Q: What does PBEsol (partly with r2SCAN force constants) + T-matrix and Boltzmann transport give for a substitutional Nb impurity at the Zn site in rhombohedral ZnInGaO4 (#160) (ordered model, charge +3, no free-carrier scattering, 1e20 defects/cm³) (remark: the same calculation in r2SCAN missed its lab check on dopants that give free carriers; the defect's scattering is probably a little low; the real, disordered material conducts heat much less well)?
A: The mean phonon-defect scattering rate from the force-constant change alone (0.5 THz) is 0.058 ns⁻¹ and the mean phonon-defect scattering rate from the force-constant change alone (1 THz) is 1.4 ns⁻¹.

Task: estimate the r2SCAN + T-matrix and Boltzmann transport result for a substitutional Cr impurity at the Ga site in beta-Ga2O3 (octahedral Ga site, charge +1, 2 unpaired electrons, no free-carrier scattering, 1e20 defects/cm³) (remark: this method missed its lab check on dopants that give free carriers; the defect's scattering is probably a little low; leaves out scattering by the defect's spin or reorientation; the change in the bonds probably reaches beyond the atoms calculated; the longest shear waves are probably too slow).
Answer: mean phonon-defect scattering rate from the force-constant change alone (1 THz) 0.38 ns⁻¹